Rh4IrNb5(110) surface [#123], thickness t = 8.0 Å; SevenNet-0 (machine-learned potential); E_surf: 1.81 J/m2